tetragonal BaMgAgAs2 (space group I-4m2) by r2SCAN => imaginary part of the interband dielectric function at 0.5 eV 18, imaginary part of the interband dielectric function at 0.75 eV 11, imaginary part of the interband dielectric function at 1 eV 8.1, imaginary part of the interband dielectric function at 1.25 eV 6.3, imaginary part of the interband dielectric function at 1.5 eV 4.7, imaginary part of the interband dielectric function at 2 eV 6.1
trigonal LaY2Bi3 (space group P-3m1) by r2SCAN+rVV10 => imaginary part of the interband dielectric function at 0.5 eV 2.3, imaginary part of the interband dielectric function at 0.75 eV 2.1, imaginary part of the interband dielectric function at 1 eV 12, imaginary part of the interband dielectric function at 1.25 eV 16, imaginary part of the interband dielectric function at 1.5 eV 13, imaginary part of the interband dielectric function at 2 eV 12
cubic Cu6InO8Cl (space group Fm-3m) by r2SCAN => imaginary part of the interband dielectric function at 3 eV 6.0, imaginary part of the interband dielectric function at 5 eV 1.7
tetragonal ordered SnSb0.8As0.2 (space group I4/mmm) by r2SCAN+rVV10 => imaginary part of the interband dielectric function at 0.5 eV 47, imaginary part of the interband dielectric function at 0.75 eV 18, imaginary part of the interband dielectric function at 1 eV 50, imaginary part of the interband dielectric function at 1.25 eV 83, imaginary part of the interband dielectric function at 1.5 eV 45, imaginary part of the interband dielectric function at 2 eV 25
tetragonal HfPd9Bi2 (space group P4/mmm) by r2SCAN => imaginary part of the interband dielectric function at 3 eV 15, imaginary part of the interband dielectric function at 5 eV 7.5
monoclinic Pd2Au2Zn (space group C2/m) by r2SCAN => imaginary part of the interband dielectric function at 3 eV 9.7, imaginary part of the interband dielectric function at 5 eV 5.5
monoclinic MgRhAl11 (space group C2/m) by r2SCAN => imaginary part of the interband dielectric function at 3 eV 14, imaginary part of the interband dielectric function at 5 eV 4.0
tetragonal V2Ir2Pd (space group P4/mbm) by r2SCAN => imaginary part of the interband dielectric function at 3 eV 28, imaginary part of the interband dielectric function at 5 eV 10
hexagonal Mg3Pt3Ga2 (space group P6_3/mcm) by r2SCAN => imaginary part of the interband dielectric function at 0.5 eV 146, imaginary part of the interband dielectric function at 0.75 eV 75, imaginary part of the interband dielectric function at 1 eV 41, imaginary part of the interband dielectric function at 1.25 eV 41, imaginary part of the interband dielectric function at 1.5 eV 32, imaginary part of the interband dielectric function at 2 eV 12
orthorhombic Sr2Rh4Sn3 (space group Cmce) by r2SCAN => imaginary part of the interband dielectric function at 3 eV 9.2, imaginary part of the interband dielectric function at 5 eV 6.5
orthorhombic InGa2Sn (space group Pmmn) by r2SCAN => imaginary part of the interband dielectric function at 0.5 eV 181, imaginary part of the interband dielectric function at 0.75 eV 88, imaginary part of the interband dielectric function at 1 eV 56, imaginary part of the interband dielectric function at 1.25 eV 42, imaginary part of the interband dielectric function at 1.5 eV 36, imaginary part of the interband dielectric function at 2 eV 20
tetragonal DyNiB4 (space group I4/mmm) by r2SCAN => imaginary part of the interband dielectric function at 3 eV 9.6, imaginary part of the interband dielectric function at 5 eV 7.5